DFT results

Within DFT (r2SCAN), Co$_{2}$NiSi$_{6}$ (11$\bar{2}$0) (P$\bar{3}$m1, no. 164) (7.5 Å slab) is found to have a mean nearest-neighbour (NN) spacing of 2.291 Å, a slab thickness between the outermost nuclei of 5.772 Å and a shortest interatomic distance of 2.255 Å.
Within DFT (PBEsol), the (0001) surface of A-type Y2O3 (P-3m1) (17.3 Å film) is found to have a mean nearest-neighbour (NN) spacing of 2.260 Å, a slab thickness between the outermost nuclei of 15.73 Å and a shortest interatomic distance of 2.186 Å.